PBE+D3(BJ) gives CuAu-ordered GaAlN2 [P-4m2] a conduction-band effective mass of 0.25 m₀.